DFT results

According to SOGGA, CrMn2Ga (Fm-3m) (+2.4% biaxial strain in the (001) plane, other dimensions held) (remark: doubtful) has a net spin moment of 0.25 Bohr magnetons per atom.